Al₂GaIn₃P₂As₄ (P1) | optB88-vdW (remark: doubtful: it includes the strain energy of another functional's geometry) | alloy formation enthalpy from the Cm parent compounds Ga₂AlPAs₂ and In₂AlPAs₂ 3.964 meV/atom